Calculated properties

[TASK] interfacial Si dangling bond with two Si and one Ge neighbours at SiO2 on Si0.75Ge0.25(110) coherently strained to Si, depth in Si0.75Ge0.25 = 0.9 Å, relative to interface 2 (remark: one site in one model; one charge is only metastable; the same calculation in HSE06 failed its lab check on Si and SiC): trap energy ET − EV for the +1/0 transition, with respect to the Si0.75Ge0.25 valence band = -0.25 eV